Q: What does r²SCAN+rVV10 on rescaled PBEsol geometries give for a foreign Sn atom on the (111) crystal face of cobalt (Fm-3m, cubic) (substitutional Sn in the topmost Co layer midway between close-packed steps (type B, triangular microfacet), Sn–Sn spacing 7.3 Å in the step direction, unreconstructed vicinal (332) with 11.3 Å terraces)?
A: The local magnetic moment on Sn is 0.1 Bohr magnetons.